DFT results

Calculations on orthorhombic LuRuB4 (Pbam) with DFT-r2SCAN yield a cell volume per atom of 9.8 Å³/atom.